Sb2Y6Zn (P-62m) | r²SCAN+rVV10 | Y 4d orbital occupancy per atom 2.2 | Y 4d-band center vs. E_F (occupied states) -1.73 eV | Zn 3d orbital occupancy per atom 9.9 | Zn 3d-band center vs. E_F (occupied states) -7.03 eV | Sb 5s orbital occupancy per atom 1.5 | Sb 5s-band center vs. E_F (occupied states) -9.98 eV
B2O7Zn4 (C2) | r²SCAN | Zn 3d orbital occupancy per atom 9.9 | VBM-referenced center of mass of the occupied Zn 3d partial DOS -4.64 eV | B 2p orbital occupancy per atom 1.0 | VBM-referenced center of mass of the occupied B 2p partial DOS -5.18 eV | O 2p orbital occupancy per atom 5.2 | VBM-referenced center of mass of the occupied O 2p partial DOS -3.56 eV
RbCd4As3 (R-3m) | r²SCAN+rVV10 | As 4p orbital occupancy per atom 4.6 | As 4p-band center vs. E_F (occupied states) -2.41 eV
AgS4Tl2U (P2/m) | r²SCAN+rVV10 | Tl 6s orbital occupancy per atom 1.8 | VBM-referenced center of mass of the occupied Tl 6s partial DOS -4.79 eV | Tl 6p orbital occupancy per atom 1.0 | Ag 4d orbital occupancy per atom 9.8 | VBM-referenced center of mass of the occupied Ag 4d partial DOS -3.44 eV | U 6d orbital occupancy per atom 2.6
Ac2O6Os (P21/c) | r²SCAN | O 2p orbital occupancy per atom 4.7 | VBM-referenced center of mass of the occupied O 2p partial DOS -3.32 eV
Ba12IrPd6 (R-3) | r²SCAN | Ba 5p orbital occupancy per atom 6.0 | Ba 5p-band center vs. E_F (occupied states) -14.08 eV | Ir 5d orbital occupancy per atom 8.9 | Ir 5d-band center vs. E_F (occupied states) -1.92 eV | Pd 4d orbital occupancy per atom 9.7 | Pd 4d-band center vs. E_F (occupied states) -2.63 eV
Ca3RhZn8 (R3m) | r²SCAN | Rh 4d orbital occupancy per atom 8.8 | Rh 4d-band center vs. E_F (occupied states) -1.71 eV | Zn 3d orbital occupancy per atom 10 | Zn 3d-band center vs. E_F (occupied states) -7.50 eV
AlCo2GaMn2Pd2 (P-4m2) | r²SCAN | Ga 4s orbital occupancy per atom 1.2 | Ga 4s-band center vs. E_F (occupied states) -7.30 eV | Ga 4p orbital occupancy per atom 2.7 | Ga 4p-band center vs. E_F (occupied states) -3.60 eV | Al 3p orbital occupancy per atom 2.6 | Al 3p-band center vs. E_F (occupied states) -3.55 eV
YAu4Zn (C2/m) | r²SCAN | Y 4d orbital occupancy per atom 2.1 | Y 4d-band center vs. E_F (occupied states) -3.01 eV | Au 5d orbital occupancy per atom 9.7 | Au 5d-band center vs. E_F (occupied states) -4.71 eV | Zn 3d orbital occupancy per atom 10 | Zn 3d-band center vs. E_F (occupied states) -7.67 eV
Ni2TiZr (Amm2) | r²SCAN | Zr 4d orbital occupancy per atom 3.3 | Zr 4d-band center vs. E_F (occupied states) -2.44 eV | Ti 3d orbital occupancy per atom 2.9 | Ti 3d-band center vs. E_F (occupied states) -1.88 eV | Ni 3d orbital occupancy per atom 8.8 | Ni 3d-band center vs. E_F (occupied states) -2.49 eV
AuCaO6Se2 (C2/c) | r²SCAN | Au 5d orbital occupancy per atom 9.2 | VBM-referenced center of mass of the occupied Au 5d partial DOS -3.56 eV | Se 4p orbital occupancy per atom 2.1 | VBM-referenced center of mass of the occupied Se 4p partial DOS -5.92 eV | O 2p orbital occupancy per atom 4.9 | VBM-referenced center of mass of the occupied O 2p partial DOS -3.87 eV
VMnFeIr (F-43m) | r²SCAN | V 3d orbital occupancy per atom 3.8 | V 3d-band center vs. E_F (occupied states) -2.56 eV | Mn 3d orbital occupancy per atom 5.7 | Mn 3d-band center vs. E_F (occupied states) -2.48 eV | Fe 3d orbital occupancy per atom 6.9 | Fe 3d-band center vs. E_F (occupied states) -2.08 eV
CFeSc2Sn (P4/mmm) | r²SCAN | Sc 3d orbital occupancy per atom 1.9 | Sc 3d-band center vs. E_F (occupied states) -2.55 eV | Fe 3d orbital occupancy per atom 6.6 | Fe 3d-band center vs. E_F (occupied states) -2.90 eV | Sn 5s orbital occupancy per atom 1.4 | Sn 5s-band center vs. E_F (occupied states) -8.09 eV
AuGaPd (P-62m) | r²SCAN | Ga 4p orbital occupancy per atom 2.3 | Ga 4p-band center vs. E_F (occupied states) -4.10 eV
IrTa2Te6 (C2/m) | r²SCAN+rVV10 | Ir 5d orbital occupancy per atom 8.1 | Ir 5d-band center vs. E_F (occupied states) -2.74 eV | Ta 5d orbital occupancy per atom 4.1 | Ta 5d-band center vs. E_F (occupied states) -2.29 eV | Te 5s orbital occupancy per atom 1.8 | Te 5s-band center vs. E_F (occupied states) -11.39 eV
Na2MnNp2S6 (C2/m) | r²SCAN | Mn 3d orbital occupancy per atom 5.3 | VBM-referenced center of mass of the occupied Mn 3d partial DOS -2.67 eV | Np 6d orbital occupancy per atom 2.3 | Np 5f orbital occupancy per atom 3.9 | VBM-referenced center of mass of the occupied Np 5f partial DOS -0.97 eV | S 3p orbital occupancy per atom 4.7